Calculated properties

bare In0.5Ga0.5As(110), etch step *In + *AsH2 + HF(g) → *In-F + AsH3(g) (HF turning AsH2 into AsH3, with its F going to In; once the site has reacted with 2 HF), 1.46 nm² cell
functional: r2SCAN+rVV10
remark: its k-points omit Γ, so the gap may be too wide; the alloy is an ordered stand-in
highest occupied orbital energy of the initial slab on the absolute vacuum scale: -5.48 eV
position of the slab's lowest empty level prior to reaction, with the vacuum level set to zero: -3.79 eV
highest occupied eigenvalue of the reacted slab, referenced to the vacuum level, with no gas-phase products present: -5.74 eV
bottom of the slab's unoccupied states relative to vacuum at the end of the step, with any evolved gas removed: -4.05 eV

single Na adatom on clean AlN(10-10)
functional: transition-state theory on PBEsol with r2SCAN+rVV10's prefactor
remark: the same calculation in r2SCAN+rVV10 missed its lab check on barriers
Γ_hop per path in the second easiest direction at 25 °C: 11 s⁻¹
Γ_hop per path in the second easiest direction at 100 °C: 3000 s⁻¹
Γ_hop per path in the second easiest direction at 250 °C: 1.9e+06 s⁻¹
Γ_hop per path in the second easiest direction at 400 °C: 6.7e+07 s⁻¹

clean amorphous InGaZnO4 surface, recoil ejection of O from the surface, T = 0 K, cell area A = 1.16 nm², E_recoil = 7.416 eV, outward and ⊥ surface, O bound to 2 substrate Ga atoms, height −0.38 Å relative to the topmost atom, single trajectory
functional: r2SCAN molecular dynamics
remark: a learned potential made the glass
upward displacement of the O atom at 5.94 fs: 0.53 Å
upward displacement of the O atom at 13.4 fs: 1.06 Å
upward displacement of the O atom at 23.64 fs: 1.58 Å
upward displacement of the O atom at 33.7 fs: 2.00 Å
upward displacement of the O atom at 49.91 fs: 2.58 Å
upward displacement of the O atom at 65.3 fs: 3.06 Å

monoclinic hafnium oxide (P21/c), Nb(Hf)-Zr(Hf) pair, charge -1, spin 1, about C1 symmetry, nucleus: Hf with 7 O at 2.06 to 2.25 Å, 3.39 Å from the atom with the most spin
functional: r2SCAN on HSE06 geometries
Voronoi spin population of the atom: 0.009 electrons